First-principles data

- SF4(ads) on bare monoclinic-phase ZrO2(-111), not dissociated, surface concentration 0.75E14 cm-2: r2SCAN+rVV10 (remark: at best metastable, as a reacted form is lower in r2SCAN+rVV10) adsorbate charge state from Bader charge analysis (net charge, electron gain negative) -0.14 e, adsorption-induced vacuum level shift 0.00 eV
- TaN (WC prototype), (10-11) twin boundary, O interstitial, solute concentration at the boundary of 1 atom/0.90 nm²: PBEsol (remark: not checked against measurements) E_seg,min (bulk interstitial reference in TaN, negative = bound) -3.22 eV